Simulation summary

compound  case  method  remark  result
bare cubic TaN(100), distorted  inhibitor layer of pyridine (bound by pyridine → C5H4N* + ½ H2), 1.54 nm² cell  optB88-vdW//r2SCAN+rVV10  r2SCAN+rVV10 missed its lab check on layers' densities and losses; its electronic state is in doubt; r2SCAN+rVV10's magnetism here may be an artefact  number of molecules per unit area at saturation (until sites run out or further molecules gain over 1.5 eV less than the first) 5.2 molecules per nm²
amorphous Si3N4, surface groups: 4.3 NH2/nm² + 4.3 NH/nm²  tricarbonyl(trimethylenemethane)ruthenium adsorbed on a full inhibitor layer of phenol (bound by phenol → C6H5O* + H*; 1.7 per nm²), less one molecule per cell,, 1.16 nm² cell  HSE06-D3(BJ)//r2SCAN+rVV10  not checked against measurements; one patch of a glass that a learned potential made; the slab has a lower form  molecular E_ads, negative for exothermic adsorption -0.83 eV